First-principles data

When hexagonal GaInO3 (P63/mmc) is calculated with PBEsol, the direction-averaged hole mass mh (harmonic mean) is 1.570 mₑ.
We ran r²SCAN+D3(BJ) on TiMgS3 (P4mm) (remark: doubtful) and found that its direction-averaged hole mass mh (harmonic mean) is 0.852 mₑ.
We ran RPBE on GeSiO4 (C2221) and found that its direction-averaged hole mass mh (harmonic mean) is 2.748 mₑ.
We ran r²SCAN on ordered Hf0.5Zr0.25Ti0.25O2 (P-42m) (+2.4% biaxial strain in the (001) plane, other dimensions held) (remark: doubtful) and found that its direction-averaged hole mass mh (harmonic mean) is 2.578 mₑ and its strain energy is 20.15 meV/atom.
We ran r²SCAN on cubic perovskite CsCdBr3 (Pm-3m) (remark: doubtful) and found that its direction-averaged hole mass mh (harmonic mean) is 1.312 mₑ.
We ran r²SCAN on TiAlPbLaO6 (P42/mmc) and found that its direction-averaged hole mass mh (harmonic mean) is 0.895 mₑ and its energy difference ΔE with respect to the F-43m ordered configuration is 13.21 meV/atom.
When ordered ZnS0.8Se0.2 (R3m) is calculated with PBE, the direction-averaged hole mass mh (harmonic mean) is 0.404 mₑ.
We ran r²SCAN+rVV10 on VTaO5 (Pm) (at 3 GPa) and found that its direction-averaged hole mass mh (harmonic mean) is 1.870 mₑ.
We ran AM05 on GeSi2 (Cm) and found that its direction-averaged hole mass mh (harmonic mean) is 0.179 mₑ.
When ordered Hg0.25Mg0.75S0.75Te0.25 (Cm) is calculated with PBE+D3 (remark: doubtful), the direction-averaged hole mass mh (harmonic mean) is 0.491 mₑ.
We ran PW91 on Li3As2SbO6 (C2/m) and found that its direction-averaged hole mass mh (harmonic mean) is 1.442 mₑ.
When SnHfSrPbO6 (Pmmm) (at 6 GPa) is calculated with PBE (remark: doubtful), the direction-averaged hole mass mh (harmonic mean) is 0.624 mₑ.
When HfTiO4 (Cm) (+3% biaxial strain in the (010) plane, other dimensions held) is calculated with r²SCAN (remark: doubtful), the direction-averaged hole mass mh (harmonic mean) is 4.938 mₑ.
We ran optB88-vdW on BaTeF6 (Fdd2) (-1% uniaxial strain along [010]) (remark: doubtful) and found that its direction-averaged hole mass mh (harmonic mean) is 5.789 mₑ.
We ran GLLB-SC on TiSnSr2O6 (Fm-3m) (at 5 GPa) and found that its direction-averaged hole mass mh (harmonic mean) is 1.399 mₑ.
We ran PBEsol on MgCa2H4P2O10 (P-1) (+2% biaxial strain in the (001) plane) (remark: doubtful) and found that its direction-averaged hole mass mh (harmonic mean) is 3.106 mₑ.
We ran PBE on Ba3ZrPbSnO9 (Amm2) (remark: doubtful) and found that its direction-averaged hole mass mh (harmonic mean) is 1.279 mₑ.
We ran PBE+D3(BJ) on ordered In0.625Ga0.375Te0.375Se0.625 (Cm) (-3% uniaxial strain along [010]) and found that its direction-averaged hole mass mh (harmonic mean) is 0.124 mₑ, its strain energy is 5.150 meV/atom and its σ_uniaxial (tensile > 0) is -1.879 GPa.
When FeBi2ScO6 (R3) (+1% biaxial strain in the (0001) plane) is calculated with PBEsol, the direction-averaged hole mass mh (harmonic mean) is 3.164 mₑ, the largest local magnetic moment (spin contribution) is 3.938 μ_B, the strain energy is 2.108 meV/atom and the half-trace of the in-plane stress tensor (compression negative) is 2.828 GPa.
We ran r²SCAN on GeSi2O6 (C2) (-1% biaxial strain in the (001) plane) (remark: doubtful) and found that its direction-averaged hole mass mh (harmonic mean) is 3.432 mₑ.
When Sr2LaTaO6 (Pmm2) is calculated with PBEsol (remark: doubtful), the direction-averaged hole mass mh (harmonic mean) is 2.715 mₑ.
When B2O3 (R-3c) (+2% biaxial strain in the (0001) plane) is calculated with r²SCAN+rVV10 (remark: doubtful), the direction-averaged hole mass mh (harmonic mean) is 1.951 mₑ.
We ran PBEsol on HfGeSi2O8 (Pmmm) and found that its direction-averaged hole mass mh (harmonic mean) is 1.719 mₑ.
When ordered MgS0.5Se0.5 (P4/mmm) (-1.5% uniaxial strain along [110]) is calculated with r²SCAN, the direction-averaged hole mass mh (harmonic mean) is 0.458 mₑ, the strain energy is 1.721 meV/atom and the σ_uniaxial (tensile > 0) is -1.946 GPa.
When Zn2SnMgO4 (P3m1) is calculated with r²SCAN, the direction-averaged hole mass mh (harmonic mean) is 0.955 mₑ.
When Sn2SSe3 (P-3m1) (-0.5% biaxial strain in the (0001) plane) is calculated with LDA, the direction-averaged hole mass mh (harmonic mean) is 0.531 mₑ.
We ran r²SCAN on ordered YIn0.5Ga0.5O3 (R3) (remark: doubtful) and found that its direction-averaged hole mass mh (harmonic mean) is 2.671 mₑ.
When chalcopyrite GaAgS2 (I-42d) (+2% biaxial strain in the (001) plane) is calculated with PBE, the direction-averaged hole mass mh (harmonic mean) is 0.414 mₑ, the strain energy is 3.123 meV/atom and the half-trace of the in-plane stress tensor (compression negative) is 1.164 GPa.
We ran LDA on MoSeTe (P-6m2) (remark: doubtful) and found that its direction-averaged hole mass mh (harmonic mean) is 0.927 mₑ.
We ran PBE on ScGa2AlN4 (P3m1) and found that its direction-averaged hole mass mh (harmonic mean) is 0.574 mₑ.
We ran BLYP on SrIn2TiO6 (R32) (remark: doubtful) and found that its direction-averaged hole mass mh (harmonic mean) is 2.241 mₑ.
When ZnCdMgO3 (P3m1) (+1% biaxial strain in the (11-20) plane) is calculated with PBEsol, the direction-averaged hole mass mh (harmonic mean) is 1.070 mₑ, the strain energy is 1.673 meV/atom and the half-trace of the in-plane stress tensor (compression negative) is 2.693 GPa.